Simulation summary

1. Ba2RuZnO6 (space group Fm-3m): CHGNet 0.3.0 (machine-learned potential) (remark: not the ground state) V/N 13.7 Å³ per atom
2. C40 vanadium disilicide: r²SCAN (remark: without LO-TO splitting) top zone-centre optical mode 428 cm-1
3. ordered YAl$_{0.5}$In$_{0.5}$O$_{3}$ (space group Cm, #8), (100) in-plane biaxial strain of -1%: PET-MAD-S 1.6 (machine-learned potential) min. optical phonon freq. at Γ (imag. as negative) 88.28 cm-1
4. Ni2 Ti1 (space group Fd$\bar{3}$m, #227): RPA@r2SCAN ΔH$_{f}$ -0.32 eV/atom